Calculated properties

Q: What does rev-vdW-DF2 give for the Ti(CH₂)Cl₃ adsorbate on the N/Ti-terminated TiN(100) facet?
A: The closest Ti(ads)–N(surf) contact is 1.97 Å, the d_min(Ti_ads-Ti_surf) is 2.92 Å, the closest C(ads)–Ti(surf) contact is 2.22 Å, the closest Cl(ads)–Ti(surf) contact is 2.50 Å, the titanium–carbon bond length in the adsorbate is 2.02 Å and the carbon–hydrogen bond length in the adsorbate is 1.10 Å.